alpha-alumina, Ge–Ge defect pair (Ge_Al–Ge_Al), charge-state-specific ground-state geometry
functional: r2SCAN
remark: the pair may not be bound; its two charges lie on unlike sites or axes; not checked against measurements
transition level above valence band (0/-2): 5.26 eV
pressure coefficient of the transition level's height above the valence band (0/-2): 37 meV/GPa
pressure coefficient of the transition level's depth below the conduction band (0/-2): 13 meV/GPa